Calculated properties

Formula & Symmetry & Theory & Volume [Å³ per atom] \\
\hline
Nb3V3Sb2 & Pmm2 & r2SCAN meta-GGA & 17 \\
Al$_{5}$Mn$_{2}$ & P6$_{3}$/mmc & r2SCAN meta-GGA & 15 \\